Formula, Symmetry, Case, Method, Remark, IP [eV]
nickel(III) oxide (Ni2O3), R-3, (0001) surface, r2SCAN+U, -, 5.6
SiO(SO3), Pnma, (001) surface, r2SCAN+rVV10, -, 7.0
CaCoN (101), P42/mmc, -, DFT-r2SCAN, -, 2.9
ZrSnO3, R-3, (0001) surface, r2SCAN+rVV10, -, 5.3
Mg2HgTe3, I-4m2, (001) surface, r2SCAN+rVV10, -, 5.7
chalcopyrite ZnSiAs2, I-42d, (110) surface, r2SCAN+rVV10, -, 5.4
BeSb2 (001), P41212, -, DFT-r2SCAN, -, 4.8
Cu2HgSiSe4 (001), I-42m, -, DFT-r2SCAN, -, 5.0
BiScO3, R-3, (0001) surface, DFT-r2SCAN, -, 4.1
NaMg2AlSe4 (110), Pmn21, -, DFT-r2SCAN, -, 5.7
InAl2F7 (100), Pmc21, -, DFT-r2SCAN, -, 4.8
cadmium silicon phosphide chalcopyrite (110), -, -, DFT-r2SCAN, -, 5.7
KTlGa2Te3 (131), P2/m, -, r2SCAN+rVV10, -, 4.4
PtSiS (100), P213, -, r2SCAN+D4, -, 5.6
TiSnO3 (0001), P-31c, -, DFT-r2SCAN, -, 5.1
TaSbO5 (010), Cc, -, DFT-r2SCAN, -, 7.5
BiGaO4 (311), Cmmm, -, DFT-r2SCAN, -, 6.0
BeGaAsTe (11-20), P3m1, -, r2SCAN+rVV10, -, 5.0
Sm6CrO12 (21-31), R-3, NSP calculation, DFT-r2SCAN, 4f levels left out, 5.8
Nb3O7F (100), Cmm2, -, DFT-r2SCAN, -, 7.5
BaMgPt2O6 (001), Pnma, -, DFT-r2SCAN, -, 4.4
Rb2SnTe4 (101), Pnma, -, r2SCAN+rVV10, -, 4.3
CaPt2SnO6, P2/m, (11-1) surface, DFT-r2SCAN, -, 5.1
Hf2(BO4)(PO4), I-4m2, (100) surface, DFT-r2SCAN, -, 7.1
InAl11O17 (0001), P63/mmc, -, DFT-r2SCAN, -, 5.9
(NO2)NbF6, Cmmm, (100) surface, r2SCAN+rVV10, -, 9.8
thortveitite (Sc2Si2O7), C2/m, (110) surface, r2SCAN+rVV10, -, 7.5
Si4BC4P (11-20), R3m, -, DFT-r2SCAN, -, 5.3
Rb2YScS4, R-3m, (01-18) surface, DFT-r2SCAN, -, 4.6
K2CdZn2GeTe6, C2/c, (001) surface, DFT-r2SCAN, -, 4.7
SmHgW2O8 (001), P-1, -, r2SCAN+rVV10, 4f levels left out, 6.6
germanium disulfide (GeS2), P-4m2, (001) surface, r2SCAN+rVV10, -, 5.9